Task: estimate the r2SCAN meta-GGA result for ordered Si$_{0.5}$Sn$_{0.5}$ (Fmmm, no. 69).
Answer: unit cell dimension a 4.161 Å, lattice parameter b 9.962 Å, c 10.99 Å, mass density 4.279 g/cm^3, average nearest-neighbor distance 2.523 Å and distance from silicon to the closest atom in its first coordination shell 2.421 Å

Task: estimate the r2SCAN meta-GGA result for V4ZnInN2 (P-6m2).
Answer: V/N 12.3 Å³ per atom

Task: estimate the HSE06 hybrid DFT result for CoAuP (P4/nmm) (remark: doubtful: the cell is unstable against strain in DFT).
Answer: C$_{11}$ 207.1 GPa, C$_{12}$ 85.79 GPa, C$_{13}$ 140.3 GPa, C$_{33}$ 291.8 GPa and C$_{44}$ -3.23 GPa

Q: What does HSE06+BSE give for LiLu2NbO6 (R3) (on the lattice of LiSc2NbO6) (remark: doubtful)?
A: The lowest direct exciton binding energy is 1.114 eV, the spectral position of the lowest-energy bright exciton is 4.703 eV and the 589 nm refractive index with excitonic contributions included is 2.176.

Task: estimate the PET-OMAD-S (machine-learned potential) result for Mg$_{3}$BN$_{3}$ (P6$_{3}$/m, no. 176) (remark: without LO-TO splitting).
Answer: maximum zone-center phonon frequency (no LO-TO splitting) 1012 cm^-1

Task: estimate the PET-OMat-S+D3(BJ) (machine-learned potential) result for ordered BiTeI$_{0.75}$Cl$_{0.25}$ (Cm, no. 8).
Answer: incompressibility 21 GPa

Q: What does HSE06 hybrid DFT give for NiCdC$_{2}$O$_{6}$ (R$\bar{3}$, no. 148) (+2% equibiaxial strain in (0001))?
A: The strain along the (0001) plane normal is -2.266 %.

Task: estimate the PET-OMAD-S (machine-learned potential) result for WVSi2 (P4mm) (remark: without LO-TO splitting).
Answer: maximum zone-center phonon frequency (no LO-TO splitting) 380 cm^-1